Simulation summary

Q: What does PBEsol give for the (110) surface plane of ordered Sc0.6In0.4N (I4/mmm) (thickness t = 6.8 Å)?
A: The mean distance to the nearest neighbour is 2.211 Å, the distance between the film's outermost nuclei is 4.667 Å and the shortest distance between two atoms is 2.149 Å.

Q: What does PBE give for the (100) surface plane of ordered Hf0.5Ti0.5O2 (P-42_1m) (thickness t = 4.8 Å)?
A: The mean distance to the nearest neighbour is 1.867 Å, the distance between the film's outermost nuclei is 4.308 Å and the shortest distance between two atoms is 1.824 Å.

Q: What does PBEsol give for the (100) surface plane of TiNiGeV (Pmn2_1) (thickness t = 6.3 Å)?
A: The mean distance to the nearest neighbour is 2.467 Å, the distance between the film's outermost nuclei is 4.534 Å and the shortest distance between two atoms is 2.331 Å.

Q: What does PBE+D3(BJ) give for a sheet of InGaSe2 (R3m) (2 layers)?
A: The mean distance to the nearest neighbour is 2.573 Å, the height between the outermost atoms is 13.28 Å and the mean spacing of the layers is 8.153 Å.

Q: What does PBE give for the (11-20) surface plane of Nb2BP (P6_3/mmc) (thickness t = 8.4 Å)?
A: The mean distance to the nearest neighbour is 2.289 Å, the distance between the film's outermost nuclei is 6.888 Å and the shortest distance between two atoms is 2.180 Å.

Q: What does PBEsol give for the (010) surface plane of Pd4LaSrAs4 (C2/m) (thickness t = 4.3 Å)?
A: The mean distance to the nearest neighbour is 2.558 Å, the distance between the film's outermost nuclei is 2.643 Å and the shortest distance between two atoms is 2.448 Å.

Q: What does PBE+D3(BJ) give for an ultrathin sheet of TiSSe (P3m1) (4 monolayers)?
A: The mean distance to the nearest neighbour is 2.451 Å, the height between the outermost atoms is 20.31 Å and the mean spacing of the layers is 5.769 Å.

Task: estimate the PBE+D3(BJ) result for an ultrathin sheet of 2H-WSSe (2 monolayers).
Answer: mean distance to the nearest neighbour 2.454 Å, height between the outermost atoms 9.510 Å and mean spacing of the layers 6.246 Å